DFT results

r²SCAN+U shifted to the HSE06 gap predicts that Cu₂Fe₂Ge₄O₁₃ (P2₁/m, no. 11) has a refractive index n_b at 589 nm of 1.89, a refractive index n_a at 589 nm of 1.89 and a refractive index n for 589 nm light polarised normal to (001) of 2.02.

r²SCAN predicts that the Mn-Ga-Al compound MnGa₄Al (I4/mcm, no. 140) has a stiffness matrix element C11 of 102 GPa, a stiffness matrix element C12 of 63.5 GPa, a stiffness matrix element C13 of 40.8 GPa, a stiffness matrix element C33 of 150 GPa, a stiffness matrix element C44 of 32.2 GPa and a stiffness matrix element C66 of 38.2 GPa.